[LDA] B1-SrO/B1-BaO (111) superlattice, R-3m structure, 2/2 cation layers per period, no external stress, a ≤ b ≤ c in pseudocubic notation (remark: the same calculation in PBEsol on the r2SCAN+rVV10 structure missed its lab check): ion-clamped dielectric constant in the a direction = 4.13, electronic dielectric constant ε_∞ along b = 4.13, cc component of the high-frequency dielectric tensor ε_∞ = 4.13
[PBEsol] (K, Ta) co-doped Ruddlesden-Popper Sr4Ti3O10 (1 K on Sr sites and 1 Ta on Ti sites per 2 formula units), lowest-energy arrangement found, stress-free, space group C2, axes of the ideal Ruddlesden-Popper cell with a ≤ b (remark: the same calculation in PBEsol on the r2SCAN+rVV10 structure missed its lab check): ion-clamped dielectric constant in the a direction = 5.45, electronic dielectric constant ε_∞ along b = 5.44, cc component of the high-frequency dielectric tensor ε_∞ = 5.02
[LDA] perovskite BaTiO3 with 1 In for Ti and 1 Ta for Ti in 8 formula units, lowest arrangement found, stress-free, space group Cm, pseudocubic axes a ≤ b ≤ c (remark: the same calculation in PBEsol on the r2SCAN+rVV10 structure missed its lab check): ion-clamped dielectric constant in the a direction = 5.74, electronic dielectric constant ε_∞ along b = 5.74, cc component of the high-frequency dielectric tensor ε_∞ = 5.53
[PBEsol on r²SCAN+rVV10 geometries] Ruddlesden-Popper Ca4Hf3O10, (001) film at +2% biaxial strain, space group P21/c, the ideal Ruddlesden-Popper cell's axes a ≤ b (remark: this method missed its lab check; the Ruddlesden-Popper cell can't hold tilts that may lower it): ion-clamped dielectric constant in the a direction = 4.27, electronic dielectric constant ε_∞ along b = 4.27, cc component of the high-frequency dielectric tensor ε_∞ = 4.18
[PBEsol] 8-formula-unit BaZrO3 perovskite supercell with 1 La substituted for Ba and 1 N for O, stress-free P1 cell, most stable ordering found, pseudocubic frame with a ≤ b ≤ c (remark: the same calculation in PBEsol on the r2SCAN+rVV10 structure missed its lab check): ion-clamped dielectric constant in the a direction = 5.09, electronic dielectric constant ε_∞ along b = 5.09, cc component of the high-frequency dielectric tensor ε_∞ = 5.33
[LDA] perovskite-phase BaZrO3 with 1 lanthanum and 1 sodium co-substituted for barium in every 8 formula units, most favorable arrangement found, cell and ions relaxed, space group P-4m2, referred to pseudo-cubic axes a ≤ b ≤ c (remark: the same calculation in PBEsol on the r2SCAN+rVV10 structure missed its lab check): ion-clamped dielectric constant in the a direction = 4.91, electronic dielectric constant ε_∞ along b = 4.91, cc component of the high-frequency dielectric tensor ε_∞ = 4.92
[PBEsol on r²SCAN+rVV10 geometries] perovskite BaTiO3 with 1 Zn for Ti and 2 Nb for Ti in 8 formula units, lowest arrangement found, stress-free, space group Cm, pseudocubic axes a ≤ b ≤ c (remark: this method missed its lab check): ion-clamped dielectric constant in the a direction = 5.70, electronic dielectric constant ε_∞ along b = 5.61, cc component of the high-frequency dielectric tensor ε_∞ = 5.61
[LDA] Ruddlesden-Popper Sr4Ti3O10 with 1 La for Sr and 1 Sc for Ti in 2 formula units, lowest arrangement found, stress-free, space group P1, the ideal Ruddlesden-Popper cell's axes a ≤ b (remark: the same calculation in PBEsol on the r2SCAN+rVV10 structure missed its lab check; the Ruddlesden-Popper cell can't hold tilts that may lower it): ion-clamped dielectric constant in the a direction = 5.45, electronic dielectric constant ε_∞ along b = 5.51, cc component of the high-frequency dielectric tensor ε_∞ = 5.30
[LDA] B1-MgO/B1-ZnO (111) superlattice, R-3m structure, 3/1 cation layers per period, no external stress, a ≤ b ≤ c in pseudocubic notation (remark: the same calculation in PBEsol on the r2SCAN+rVV10 structure missed its lab check): ion-clamped dielectric constant in the a direction = 3.49, electronic dielectric constant ε_∞ along b = 3.49, cc component of the high-frequency dielectric tensor ε_∞ = 3.49
[PBEsol] 8-formula-unit CaTiO3 perovskite supercell with 1 Zn substituted for Ti and 2 La for Ca, stress-free P1 cell, most stable ordering found, pseudocubic frame with a ≤ b ≤ c (remark: the same calculation in PBEsol on the r2SCAN+rVV10 structure missed its lab check): ion-clamped dielectric constant in the a direction = 5.96, electronic dielectric constant ε_∞ along b = 5.87, cc component of the high-frequency dielectric tensor ε_∞ = 5.84
[PBEsol on r²SCAN+rVV10 geometries] RP-phase Ba4Zr3O10, strained film, (001) orientation, +2% biaxial strain, space group Cmce, axes per the ideal Ruddlesden–Popper cell, a ≤ b (remark: this method missed its lab check): ion-clamped dielectric constant in the a direction = 4.71, electronic dielectric constant ε_∞ along b = 4.71, cc component of the high-frequency dielectric tensor ε_∞ = 4.79
[PBEsol] rutile TiO2:B (3 B_Ti + 1 B_i per 16 f.u.), lowest-energy config. found, stress = 0, SG P1, ideal rutile axes, a ≤ b (remark: the same calculation in PBEsol on the r2SCAN+rVV10 structure missed its lab check; the rutile cell can't hold a distortion that may lower it): ion-clamped dielectric constant in the a direction = 6.10, electronic dielectric constant ε_∞ along b = 6.20, cc component of the high-frequency dielectric tensor ε_∞ = 6.77
[PBEsol on r²SCAN+rVV10 geometries] rutile TiO2 with 2 Zn for Ti and 4 Sb for Ti in 12 formula units, lowest arrangement found, stress-free, space group Cmmm, the ideal rutile cell's axes a ≤ b (remark: this method missed its lab check): ion-clamped dielectric constant in the a direction = 5.54, electronic dielectric constant ε_∞ along b = 5.54, cc component of the high-frequency dielectric tensor ε_∞ = 6.29
[PBEsol] perovskite SrTiO3 supercell of 8 formula units with 2 Ti replaced by Er and 1 O removed, stress-free P1 cell, most stable ordering found, pseudocubic frame with a ≤ b ≤ c (remark: the same calculation in PBEsol on the r2SCAN+rVV10 structure missed its lab check): ion-clamped dielectric constant in the a direction = 5.05, electronic dielectric constant ε_∞ along b = 4.93, cc component of the high-frequency dielectric tensor ε_∞ = 4.78
[PBEsol] perovskite BaTiO3 with 1 La for Ba and 1 Sc for Ti in 8 formula units, one quasi-random cell, stress-free, space group R3m, pseudocubic axes a ≤ b ≤ c (remark: the same calculation in PBEsol on the r2SCAN+rVV10 structure missed its lab check): ion-clamped dielectric constant in the a direction = 5.86, electronic dielectric constant ε_∞ along b = 5.86, cc component of the high-frequency dielectric tensor ε_∞ = 5.86
[LDA] rutile cell of 16 TiO2 formula units in which 2 Y and 1 W occupy Ti sites, lowest-energy config. found, stress = 0, SG P1, ideal rutile axes, a ≤ b (remark: the same calculation in PBEsol on the r2SCAN+rVV10 structure missed its lab check; the rutile cell can't hold a distortion that may lower it): ion-clamped dielectric constant in the a direction = 6.84, electronic dielectric constant ε_∞ along b = 6.79, cc component of the high-frequency dielectric tensor ε_∞ = 7.65
[PBEsol] rock-salt-structured MgO with Mg-site Be substitution (8 in 16 f.u.), most favorable arrangement found, cell and ions relaxed, space group I41/a, referred to pseudo-cubic axes a ≤ b ≤ c (remark: the same calculation in PBEsol on the r2SCAN+rVV10 structure missed its lab check; the rock-salt cell is probably only metastable; the rock-salt cell is far from its ideal form): ion-clamped dielectric constant in the a direction = 3.01, electronic dielectric constant ε_∞ along b = 3.00, cc component of the high-frequency dielectric tensor ε_∞ = 3.00
[LDA] rock-salt MgO with 1 Nb for Mg and 3 Li for Mg in 16 formula units, lowest arrangement found, stress-free, space group Fmm2, pseudocubic axes a ≤ b ≤ c (remark: the same calculation in PBEsol on the r2SCAN+rVV10 structure missed its lab check): ion-clamped dielectric constant in the a direction = 3.45, electronic dielectric constant ε_∞ along b = 3.45, cc component of the high-frequency dielectric tensor ε_∞ = 3.45